Calculated properties

1. Ba2CoN2 in C2/m: MACE-MPA-0 (machine-learned potential) (remark: without LO-TO splitting) highest Γ-point phonon frequency 513 cm-1
2. ZrMn2B2 in I4/mmm: DFT-PBEsol (remark: without LO-TO splitting) highest Γ-point phonon frequency 578 cm-1